formula, symmetry, case, method, remark, result
PbPt2Ti2Si, "R3m, No. 160", -, PBEsol, -, theoretical smallest direct gap 1.066 eV
RhCuMo2, "P4/mmm, No. 123", -, PBEsol, -, elastic constant C13 204.5 GPa; elastic constant C33 368.1 GPa; elastic constant C44 129.3 GPa; intraband plasma frequency ωp (isotropic average) 6.151 eV; intraband plasma energy for polarisation parallel to the basal plane 6.163 eV; c-axis Drude plasma frequency 6.128 eV
Al4In2N5As, "Cm, No. 8", -, HSE06, -, DOS near EF (about ±0.4 eV) 0.026 states/eV per atom
SnAu2Sb, "R-3m, No. 166", ε_biax = +0.75% in the (11-20) plane, PET-OMat-S (machine-learned potential), without LO-TO splitting, ω_max(Γ) 117 cm⁻¹